At the r²SCAN on HSE06 geometries level, O on C's site next to O on C's site in 4H-SiC in P63mc (4H polytype, charge -1, spin 1/2, on the hexagonal site of C and the hexagonal site of C, about C1 symmetry, nucleus: Si with 1 O at 1.67 Å, 2 C at 1.87 to 1.88 Å and 1 Si at 2.35 Å, 2.92 Å from the atom with the most spin) shows an integrated spin magnetization in the atom's Voronoi volume of 0.054 electrons. According to r²SCAN on HSE06 geometries, Ni on Si's site in diamond cubic Si in Fd-3m (charge +1, spin 1/2, about C3v symmetry, nucleus: Si with 4 Si at 2.35 to 2.37 Å, 5.99 Å from the atom with the most spin, mean of 3 alike) (remark: sensitive to the k-mesh) has an integrated spin magnetization in the atom's Voronoi volume of 0.012 electrons. At the PBEsol on HSE06 geometries level, hydrogen at an interstitial site in ferroelectric orthorhombic HfO2 (charge 0, spin 1/2, about C1 symmetry, nucleus: Hf with 7 O at 2.08 to 2.25 Å and 1 H at 2.54 Å, 2.54 Å from the atom with the most spin) (remark: this charge is never the stable one; the electron may be partly the host's own) shows an integrated spin magnetization in the atom's Voronoi volume of 0.166 electrons. At the r²SCAN on HSE06 geometries level, B on Si's site next to Ge on Si's site in α-quartz SiO2 in P3221 (charge 0, spin 1/2, about C1 symmetry, nucleus: Si with 4 O at 1.61 Å, 4.26 Å from the atom with the most spin) shows an integrated spin magnetization in the atom's Voronoi volume of 0.000 electrons.